{"formula": "orthorhombic plutonium triiodide", "sg": "Cmcm, No. 63", "case": "free-standing 2D crystal, 1-layer", "xc": "rVV10", "net spin moment [μB per atom]": 1.2}
{"formula": "monoclinic titanium palladium antimonide (Ti10PdSb5)", "sg": "C2, No. 5", "case": "neutral missing Ti atom (6-fold site), 32 atoms per supercell", "xc": "r2SCAN", "near-Fermi-level density of states (DOS, window half-width ≈ 0.4 eV) [states/eV per atom]": 0.947}